Computed values

DFT (r2SCAN) gives Cu2AuGeS4 (I-42m) an electronic DOS at the Fermi energy of 0.69 per eV per atom.

DFT (r2SCAN) predicts that Y₂Pd₉Sb₃ (C2/c) has a plasma frequency of 2.87 eV, an RMS Fermi velocity of 3.82 ×10⁵ m/s, a ρ·λ of 25.0 ×10⁻¹⁶ Ω m², a minimum plasma energy ħω_p of 2.33 eV, a maximum plasma frequency of 3.14 eV and a ρ0λ along the best axis of 21.0 ×10⁻¹⁶ Ω m².

r2SCAN+U gives Cr2ZrO7 (Pnnm) a theoretical energy band gap of 0.00 eV.

hybrid DFT (HSE06) predicts that Ba₃LaNp₂O₉ (Cm) has a theoretical energy band gap of 2.76 eV.

DFT (r2SCAN) gives Ti4SiC2Sb (P-6m2) an interband imaginary permittivity ε″ at 0.5 eV of 49, an interband imaginary permittivity ε″ at 0.75 eV of 36, an interband imaginary permittivity ε″ at 1 eV of 36, an interband imaginary permittivity ε″ at 1.25 eV of 21, an interband imaginary permittivity ε″ at 1.5 eV of 17 and an interband imaginary permittivity ε″ at 2 eV of 17.

r2SCAN + SOC gives Ac₂PH₂I (P-3m1) a r2SCAN+SOC band gap of 1.94 eV.

DFT (r2SCAN) gives ZrPd₆Ag (P4/mmm) an interband imaginary permittivity ε″ at 3 eV of 16 and an interband imaginary permittivity ε″ at 5 eV of 6.5.

r2SCAN+U predicts that rutile CrO₂ has a CIE L* of 42, an a* coordinate in CIELAB color space of -1, a yellowness (b*) of -8 and a CIELAB chroma C* of 8.

DFT (r2SCAN) gives sodalite-type Na₄Ga₃Ge₃O₁₂Cl a Ga 4s PDOS per atom integrated over occupied states of 0.5, a DOS-weighted average of E − E_VBM over occupied Ga 4s states of -5.21 eV, a Ga 4p PDOS per atom integrated over occupied states of 0.8, a DOS-weighted average of E − E_VBM over occupied Ga 4p states of -2.75 eV, a Ge 4s PDOS per atom integrated over occupied states of 0.5 and a DOS-weighted average of E − E_VBM over occupied Ge 4s states of -6.35 eV.

r2SCAN+rVV10 gives C₁₈H₂₀N₄NiO₆ (P-1) an n-type DOS effective mass of 7.4 m0, an effective conduction band density of states (300 K) of 5.1e+20 cm^-3, an E(next same-spin CB) − E(lowest CB) of 0.01 eV, an energy distance to the bottom of the conduction band of opposite spin of 0.05 eV, a hole eff. mass of 3.2 m0 and a hole density-of-states effective mass of 4.8 m0.

DFT (r2SCAN) gives K5NaH6 (C2/m) a CBM effective mass of 0.58 m0.

DFT (r2SCAN) gives Mg₃PdAl₃Ge₂ (P-62m) (remark: metallic, and in good metals electrons carry most of the heat) a carrier thermal conductivity at 300 K according to the Wiedemann–Franz law of 57 W/m·K, a B/G ratio of 1.83, a longitudinal elastic wave velocity (vl) of 5.84 km s⁻¹, a transverse sound velocity of 3.28 km s⁻¹, an average speed of sound of 3.65 km s⁻¹, a T_Debye of 419 K and a lower limit of lattice thermal conductivity of 1.0 W/m·K.

DFT (r2SCAN) predicts that wurtz-stannite Ag₂CdGeS₄ has a bulk modulus B of 59 GPa.

r2SCAN+U gives MnSb₂O₆Se (C2/c) a dE_g/dP of -35.2 meV/GPa, a theoretical bandgap volume deformation potential αV of 1.17 eV, a theoretical slope of the minimum direct gap vs. ln(V/V0) of 1.08 eV, a relative change in magnetic moment per unit volumetric strain, (dM/M)/(dV/V) of 0.03 and a bulk modulus B of 33.3 GPa.

r2SCAN+rVV10 gives TaWSe4 (P-6m2) an ε′(633 nm) of 12 and an ε2 at 633 nm of 3.8.

DFT (r2SCAN) gives Y₆Ni₂Pt (Immm) a Fermi-level DOS projected onto Y 4d orbitals (per eV per Y atom) of 0.78, a Fermi-level DOS projected onto Ni 3d orbitals (per eV per Ni atom) of 0.26 and a Fermi-level DOS projected onto Pt 5d orbitals (per eV per Pt atom) of 0.13.

DFT (r2SCAN) gives La2GeO4(CO3) (P-1) a bulk modulus B of 98 GPa.

DFT (r2SCAN) gives Sr₂RhPd₃Sn₄ (P-4m2) a hyperbolic spectral bandwidth Δ(ħω) of 0.00 eV and an average imaginary part of the interband relative permittivity (800–2500 nm) of 35.

DFT (r2SCAN) gives LaCrS₃ (Pnma) a CBM effective mass of 0.59 m0.

r2SCAN+rVV10 gives LiPaCl₆ (C2/m) a Pa 6d PDOS per atom integrated over occupied states of 2.5, a Pa 5f PDOS per atom integrated over occupied states of 1.6, a DOS-weighted average of E − E_VBM over occupied Pa 5f states of -1.05 eV, a Cl 3p PDOS per atom integrated over occupied states of 5.3 and a DOS-weighted average of E − E_VBM over occupied Cl 3p states of -1.31 eV.

DFT (r2SCAN) predicts that LiSbP₂O₇ (P2₁) has a theoretical spin-orbit-corrected direct band-gap energy of 4.77 eV.

r2SCAN+U gives CuP2TeO8 (P21/m) a Cu 3d PDOS per atom integrated over occupied states of 9.2, a DOS-weighted average of E − E_VBM over occupied Cu 3d states of -2.96 eV, a P 3p PDOS per atom integrated over occupied states of 1.1, a DOS-weighted average of E − E_VBM over occupied P 3p states of -5.29 eV, a Te 5s PDOS per atom integrated over occupied states of 1.6 and a DOS-weighted average of E − E_VBM over occupied Te 5s states of -8.65 eV.

r2SCAN+rVV10 gives Na3Bi2Cl9 (P321) a Vzz(Bi) of -7.13 ×10²¹ V/m², an EFG asymmetry parameter η at the Bi site of 0.00, a magnitude of the Bi quadrupole coupling constant of 72.7 MHz and a max. NQR freq. (Bi) of 12.1 MHz.

DFT (r2SCAN) predicts that SrGe₅ (Imma) has an interband imaginary permittivity ε″ at 0.5 eV of 31, an interband imaginary permittivity ε″ at 0.75 eV of 28, an interband imaginary permittivity ε″ at 1 eV of 24, an interband imaginary permittivity ε″ at 1.25 eV of 21, an interband imaginary permittivity ε″ at 1.5 eV of 25 and an interband imaginary permittivity ε″ at 2 eV of 29.